{"formula": "berlinite AlPO4", "sg": "P3221", "xc": "DFT (PBE)", "calculated least direct gap [eV]": 5.70}
{"formula": "Lu6PtI10", "sg": "P-1", "xc": "HSE06 hybrid DFT", "calculated least direct gap [eV]": 1.52, "calculated band gap with spin-orbit coupling [eV]": 1.40}